Crystal, Space group, Case, Functional, Remark, Result
amorphous Ga2O3, -, "H atom (neighbours Ga at 1.55 Å (which has 4 O), Ga at 1.95 Å (3 O); nearest O at 2.54 and 2.55 Å) at an O vacancy holding one H (charge -1; as H on metal; the missing O was bonded to 3 Ga; nearest metals Ga at 1.5 Å, Ga at 1.8 Å, Ga at 2.2 Å, Ga at 3.3 Å and Ga at 3.4 Å)", LAK on r2SCAN geometries, "such values missed their lab check, which had only other elements; a learned potential made the glass; metals trap two of the electrons", ²H quadrupole coupling C_Q (eQV_zz/h) 0.087 MHz; quadrupolar asymmetry parameter ηQ 0.20
MgF2(110) facet, -, "ligand transfer F* + Si(CH3)3(NMe2) → NMe2* + SiF(CH3)3, which hands NMe2 to a top Mg atom (originally bonded to 5 F), A = 1.58 nm² per surface cell", RPBE//r2SCAN+rVV10, r2SCAN+rVV10 missed its lab check on barriers, "activation energy from the adsorbed state 1.87 eV; transition-state energy relative to the separated reactants 2.13 eV; reverse activation barrier relative to the adsorbed products 0.13 eV; effective barrier including desorption, defined as the largest rise from any state to a later state 2.13 eV"
Co atom dissolved interstitially in amorphous Sc2O3, -, "charge state +1, averaged over the lowest-energy site in each cell", r2SCAN, a learned potential made the glass, atoms-in-molecules (AIM) charge on Co 0.74 e; total magnetization 2 μ_B
4H-silicon carbide, -, "Mg_{Si}–B_{C}, on the quasi-cubic site of C and the quasi-cubic site of Si, net spin 1 μB at charge -2 and 0 μB at charge -3", HSE06, the pair isn't bound at some charges; such values missed their lab check, "relaxation energy in charge state -2, from the equilibrium geometry of charge state -3 0.36 eV; Huang–Rhys S of the final charge state -2 after a vertical transition at the geometry of charge state -3 4.8; effective vibrational energy ħΩ of the charge -2 state along the -2/-3 configuration coordinate 67 meV; relaxation energy in charge state -3, from the equilibrium geometry of charge state -2 0.35 eV; Huang–Rhys S of the final charge state -3 after a vertical transition at the geometry of charge state -2 4.7; effective vibrational energy ħΩ of the charge -3 state along the -2/-3 configuration coordinate 67 meV"
non-crystalline In-Zn oxide of metal composition In:Zn = 1:2, -, "O atom (neighbours Zn at 1.91 Å (which has 4 O), Zn at 2.00 Å (5 O), In at 2.11 Å (6 O), Zn at 2.40 Å (5 O)), undefected host, quenched structure no. 3, broadening width 1 eV, energies corrected to reproduce the experimental peak in ZnO", LAK with a full core hole on r2SCAN geometries, not checked against measurements; a learned potential made the glass, "σ_peak (O K-edge absorption, 1st of 2 peaks) 1.03 Mb; oxygen K-edge photoabsorption cross section at peak 2 of 2 0.89 Mb"
adsorbed Si3H8 → adsorbed SiH3SiH2SiH2 + adsorbed H on Co/Si-terminated CoSi(100) bearing 1.3 iPr-amd ligands per nm², -, "1.56 nm² cell, iPr-amd: N,N'-diisopropylacetamidinate", optB88-vdW//rev-vdW-DF2, "the same calculation in rev-vdW-DF2 missed its lab check on clean surfaces' barriers; an adsorbate has partly split; an adsorbed state may be short-lived; it may split as it lands; no saddle, as the path falls straight to the products", E_max(proposed path) − E(adsorbed reactant) 0.23 eV
the aqueous equilibrium [Fe(C2O4)(H2O)4] ⇌ [Fe(C2O4)(OH)(H2O)3]⁻ + H⁺, -, "ligand, in any protonation state: oxalate", ωB97M-V/SMD//B3LYP-D4 with no outer waters and a literature proton hydration energy, this method missed its lab check; the method's mean absolute error on like measurements is 4.1 log units, pKa (25 °C) 9.2; ΔrG° at 25 °C 52.3 kJ mol⁻¹
one additional F atom incorporated in an amorphous Ru37Ta37N26 matrix, -, "in one cell, at the highest saddle of the easiest endless path, with nearby atoms Ta 2.07, Ta 2.13, Ru 2.14, Ru 2.24 Å away, without zero-point energy", RPBE on rescaled r2SCAN geometries, not checked against measurements; for H in metallic glasses such barriers are mostly above the measured ones; a learned potential made the glass, energy barrier to permeation per permeating atom measured from gas-phase F2 0.80 eV; Ea for diffusion 2.87 eV
aqueous-phase scission of the silicon–nitrogen bond in Si(CH3)(OH)2-NHSiH3 (a molecular model for SiCN) by the H2F3⁻ ion, -, "associative attack at 1 molar etchant, with 3 more water molecules included explicitly", PBE0-D3(BJ)/SMD//B3LYP-D4, this method missed its lab check, "ΔG of the reactant complex vs. separated reactants (25 °C) 11.8 kJ mol⁻¹; ΔG_TS1 relative to the sum of the isolated reactants (Si–F bond making, T = 25 °C) 61.3 kJ mol⁻¹; ΔGIM relative to the sum of the isolated reactants (adduct intermediate, T = 25 °C) 10.3 kJ mol⁻¹; Gibbs energy ΔG of the post-reactive complex relative to the reactants at infinite separation (25 °C) -31.8 kJ mol⁻¹"
amorphous Ga-Zn oxide (Ga:Zn = 1:2), -, "O atom (bonded to 4 Zn; 3.28 Å from the defect) at an O vacancy holding one H (charge -1; as H on metal; the missing O was bonded to 1 Ga and 2 Zn; nearest metals Zn at 1.5 Å, Ga at 1.6 Å, Zn at 1.9 Å, Ga at 3.2 Å and Zn at 3.2 Å)", LAK on r2SCAN geometries, "such values missed their lab check; a learned potential made the glass; metals trap two of the electrons, and in HSE06 such forms are almost never as stable as charge +1", ¹⁷O quadrupole coupling constant (C_Q) 0.95 MHz
a-InGaZnO4, -, "reaction In-O + HF → In-F + H-O of one molecule with one In-O bond, one 2.15-Å bond chosen as typical, the In under attack bonded to 5 O, the departing O to 1 Ga, 1 Zn and 2 In at 105°, 106° and 120° to that bond", PBE0-D3(BJ) on r2SCAN+rVV10 geometries, a learned potential made the glass; the molecule falls apart with no barrier; the attacked bond doesn't fully break, calculated cell bandgap at the Γ point after the reaction 3.25 eV
monoclinic HfO2, P21/c, "S on O's site next to Sr on Hf's site, in its lowest form at each charge", DD-r2SCAN, not checked against measurements, "lowest principal value of the force dipole tensor at defect charge q = -2, Fermi level at the top of the valence band (positive when it dilates the crystal) 10.6 eV; intermediate principal double-force moment of the defect (elastic dipole, positive = expansive), charge -2, Fermi level at the top of the valence band 30.4 eV; largest principal elastic dipole component, q = -2, Fermi level referenced to and set at the VBM (positive sign for lattice dilation) 41.9 eV"
hexagonal lanthanum oxide, -, "V_{O}–Al_{La}, charge -2, spin 1, on the O site with 4 La at a mean 2.39 Å, about C1 symmetry, nucleus: La with 7 O at 2.31 to 2.75 Å, 8.73 Å from the atom with the most spin", HSE06, "hardly checked against measurements for such a metal; the ground state is unsure; probably depends on the cell's size; the orbital term is left out, and may be large; the isotropic part lacks core polarization", ¹³⁹La isotropic hyperfine coupling constant 13.1 MHz; anisotropic HF constant b of ¹³⁹La (defined by A∥ = a + 2b) -0.25 MHz
bare Rh(111) surface, -, "ordered monolayer of the thiol C11H25NS (R-SH → RS* + ½ H2, R = 11-aminoundecyl), 4.6 molecules/nm², 2 per cell", rev-vdW-DF2, not checked against measurements, "ΔE_rxn per molecule (vs uncoated surface + gas, negative if favourable) -2.85 eV; grafting energy per unit area from the vapour onto the ungrafted surface (negative = favourable) -13.1 eV/nm²; work function of the bare surface 5.46 eV"
"gaseous AlC12H33OSi3 in the saturated vapor over solid Al2(C4H11OSi)2(CH2SiMe3)4 (C4H11OSi has SMILES C[Si](C)(C)C[O-], CH2SiMe3 has SMILES C[Si](C)(C)[CH2-])", -, "molecular crystal, space group P-1, 2 formula units per primitive cell, hypothetical packing copied from the Ga analogue", rev-vdW-DF2, "this method missed its lab check on differences between like compounds; melting and decomposition are ignored; this method overstates metal-organics' vapor pressures, on average over tenfold; this functional's sublimation energies depend on the pseudopotentials", yi at T_sat(1 Torr) 6e-05
orthorhombic Sb2Se3, Pnma, interstitial W, HSE06, "a lower state may be missing; spin-orbit coupling matters here, and is left out; less sure for a partly filled d or f shell; a charge may not be stable; an unsure finite-size correction; this method missed its lab check", trap level Et − Ev (+5/+6) 0.12 eV; trap depth Ec − Et (+5/+6) 1.32 eV
OH-terminated α-cristobalite SiO2(101) with 4.9 single Si-OH groups per nm², -, "band of the Si-O stretch of O bonded to Mo and Si (mixed with the Mo-O stretch of O bonded to Mo and Si; one mode per cell) at the reacting site after the step O-MoCl3(OH)* + H2O → O-MoCl2(OH)2* + HCl (earlier: MoCl5 binds at O-H and loses Cl as HCl, then H2O replaces the grafted group's Cl with OH, releasing HCl), A_cell = 1.6 nm²", rev-vdW-DF2, not checked against measurements; the product may have lower forms, IR band intensity per simulation cell (electric field along the surface normal) 380 km/mol
monoclinic zirconia, "P21/c, #14", "Nb_{Zr}–C_{O}, charge 0, spin 1/2, on the O site with 4 Zr at a mean 2.21 Å, about C1 symmetry, nucleus: C with 1 Nb at 2.01 Å and 3 Zr at 2.27 to 2.38 Å, part of the defect and with the most spin", DD-PBE0 on HSE06 geometries, this charge is never the stable one, A_iso(¹³C) 30.2 MHz; axial component b of the carbon-13 hyperfine tensor (A∥ = a + 2b) 56.4 MHz; ∫(ρ↑ − ρ↓) dV over the atom's Voronoi cell 0.688 electrons
clean Ru(0001) surface, -, "band of the torsion of CH3 bonded to N (the lower in wavenumber of 2 such; 2 modes per cell) at the reacting site after the step Ta(NMe2)5 → Ta(NMe2)4* + NMe2*, A_cell = 1.0 nm²", PBEsol, such values missed their lab check in r2SCAN+rVV10; another conformer than in r2SCAN+rVV10; the product may have lower forms, intensity-weighted average harmonic wavenumber 290 cm⁻¹
gallium nitride (GaN), -, "Co_{Ga} center, charge +1, spin 5/2, about C3v symmetry, nucleus: Ga with 4 N at 1.93 to 1.99 Å, 3.19 Å from the atom with the most spin, mean of 3 alike", r2SCAN on HSE06 geometries, the isotropic part lacks core polarization; in a test radical the isotropic part was over 25% off the all-electron value, Fermi contact term for ⁶⁹Ga -5.67 MHz; ⁶⁹Ga anisotropic hyperfine parameter b (A∥ = a + 2b) 1.79 MHz
Si-H bond breaking by aqueous HF2⁻ etchant on silicon (Si(SiH3)3-H cluster model), -, "associative attack at 1 molar etchant, with 2 more water molecules included explicitly", PBE0-D3(BJ)/SMD//B3LYP-D4, this method missed its lab check, "ΔG of the reactant complex vs. separated reactants (25 °C) 32.9 kJ mol⁻¹; ΔG_TS1 relative to the sum of the isolated reactants (Si–F bond making, T = 25 °C) 77.5 kJ mol⁻¹; ΔGIM relative to the sum of the isolated reactants (adduct intermediate, T = 25 °C) 69.4 kJ mol⁻¹; Gibbs energy ΔG of the post-reactive complex relative to the reactants at infinite separation (25 °C) -11.3 kJ mol⁻¹"
indium phosphide (InP), -, "V_{In}–O_{P}, charge -1, spin 1/2, about Cs symmetry, nucleus: P with 3 In at 2.55 Å, with the most spin", r2SCAN on HSE06 geometries, -, ∫(ρ↑ − ρ↓) dV over the atom's Voronoi cell 0.708 electrons
a free-standing (111) film of 6 cation layers cut from monoclinic (P21/c) Hf0.5Zr0.5O2, -, "Hf and Zr in alternate planes, bare, doped with 2 Gd for Hf and 1 O vacancy per 49 Å² cell, dopants in the second cation layer", LDA on r2SCAN+rVV10 geometries, not checked against measurements, "E_sol vs. Gd2O3 (bixbyite, consumed) and HfO2 (monoclinic, released) 0.041 eV per Gd; E_vac offset change vs. undoped film (dopant-side face − far face) -0.71 eV"
C, Fd-3m, "Mg on C's site next to interstitial C, in its lowest form at each charge", HSE06, -, "hydrostatic strain-induced shift in formation energy for charge state q = -1 at ΔV/V = -1.5%, with EF at the valence band maximum 855 meV; hydrostatic strain-induced shift in formation energy for charge state q = -1 at ΔV/V = +1.5%, with EF at the valence band maximum -839 meV; formation energy shift for q = -1 at EF = EV under -2% in-plane biaxial strain on (001), energetically preferred orientation 1027 meV; formation energy shift for q = -1 at EF = EV under +2% in-plane biaxial strain on (001), energetically preferred orientation -2626 meV; strain-induced shift in formation energy for the lowest-energy defect orientation, uniaxial stress along [110], -1% strain, q = -1, EF = E_VBM 177 meV; strain-induced shift in formation energy for the lowest-energy defect orientation, uniaxial stress along [110], +1% strain, q = -1, EF = E_VBM -713 meV"